DFT results

crystal & space group & theory & projected density of states (PDOS) of Pr d orbitals at the Fermi energy [per eV per Pr atom] \\
\hline
intermetallic PrGaAl & P-6m2, hexagonal & DFT-r2SCAN & 0.83 \\
intermetallic PrZnGa & P-6m2, hexagonal & DFT-r2SCAN & 0.22 \\